First-principles data

monoclinic Li2HgSiSe3Te [Cc] by HLE16 → hole mass (harmonic mean over directions) 0.996 m_e